Calculated properties

S substituting for Si at the coincidence interface of tetragonal MoSi2(110) with Ta-terminated WC-type TaN(0001), one solute atom per 0.71 nm², matched at 4:9 surface cells, rotated by 0.1°, TaN strained by 2.8% and 2.5% by DFT-PBEsol (remark: not checked against measurements; an idealized interface, with no sites tried inside the TaN) => segregation energy at the most stable site, relative to a substitutional site in bulk MoSi<sub>2</sub> (negative = favorable segregation) -0.89 eV